DFT results

- RhCo4Al5 (space group P4/mmm), (101) surface, 11.2 Å film: r²SCAN computed band gap 0.00 eV
- CuNb2O6, (100) film, thickness ≈ 11 Å, indices referred to the ordered cell, S substituted for the outermost O: HSE (remark: doubtful) computed band gap 1.58 eV
- Cs2CaZn2Se2S2 (space group C2/m): HSE computed band gap 3.03 eV
- (010)-oriented Pd3Sb2 surface (space group Ibam), 21.7 Å thick: DFT-LDA computed band gap 0.00 eV